First-principles data

r²SCAN on HSE06 geometries predicts that the Hf-N pair (Hf_Zr–N_O) in monoclinic ZrO2 (charge 0, spin 1/2, on the O site with 3 Zr at a mean 2.09 Å, about C1 symmetry, nucleus: Zr with 6 O at 2.07 to 2.28 Å and 1 N at 2.12 Å, 2.12 Å from the atom with the most spin) (remark: this charge is never the stable one; the isotropic part is numerically unsure by about 3 MHz; the isotropic part lacks core polarization; in a test radical the isotropic part was over 25% off the all-electron value) has an isotropic hyperfine parameter a for zirconium-91 of 14.4 MHz.
DD-PBE0 on HSE06 geometries predicts that Ta on Hf's site in HfZrO4 (Pc) (polar orthorhombic phase, Hf and Zr in alternate (001) planes, charge -1, spin 1, about C1 symmetry, nucleus: Zr with 7 O at 2.05 to 2.33 Å, 3.36 Å from the atom with the most spin) (remark: hardly checked against measurements for such a metal; the isotropic part is numerically unsure by about 3 MHz; the isotropic part lacks core polarization) has an isotropic hyperfine parameter a for zirconium-91 of 4.32 MHz.
HSE06 hybrid DFT gives the Nb-Zr pair (Nb_Hf–Zr_Hf) in monoclinic HfO2 (charge -1, spin 1, about C1 symmetry, nucleus: Zr with 7 O at 1.99 to 2.28 Å, part of the defect, 3.92 Å from the atom with the most spin) (remark: hardly checked against measurements for such a metal; the isotropic part is numerically unsure by about 3 MHz; the isotropic part lacks core polarization) an isotropic hyperfine parameter a for zirconium-91 of 1.46 MHz.
DD-PBE0 on HSE06 geometries predicts that F on O's site next to N on O's site in ZrSiO4 (I41/amd) (charge +1, spin 1/2, about Cs symmetry, nucleus: Zr with 6 O at 2.07 to 2.25 Å, 1 N at 2.22 Å and 1 F at 2.61 Å, 2.22 Å from the atom with the most spin) (remark: the isotropic part is numerically unsure by about 3 MHz; the isotropic part lacks core polarization) has an isotropic hyperfine parameter a for zirconium-91 of 14.4 MHz.
r²SCAN on HSE06 geometries gives the S-Zr pair (S_N–Zr_Al) in AlN (charge 0, spin 1, about C3v symmetry, nucleus: Zr with 4 N at 2.12 to 2.46 Å and 1 S at 2.43 Å, part of the defect and with the most spin) (remark: hardly checked against measurements for such a metal; much of the isotropic part may be the PAW potential's error; the isotropic part is numerically unsure by about 3 MHz; the orbital term is left out, and may be large; the isotropic part lacks core polarization; in a test radical the isotropic part was over 25% off the all-electron value) an isotropic hyperfine parameter a for zirconium-91 of 54.7 MHz.
r²SCAN on HSE06 geometries predicts that the Zr-Zr pair (Zr_Si–Zr_Si) in α-quartz SiO2 (charge -1, spin 1/2, about C1 symmetry, nucleus: Zr with 4 O at 1.97 to 1.99 Å, part of the defect and with the most spin) (remark: hardly checked against measurements for such a metal; a lower, rearranged state exists; much of the isotropic part may be the PAW potential's error; the isotropic part is numerically unsure by about 3 MHz; the orbital term is left out, and may be large; the isotropic part lacks core polarization; in a test radical the isotropic part was over 25% off the all-electron value) has an isotropic hyperfine parameter a for zirconium-91 of -190 MHz.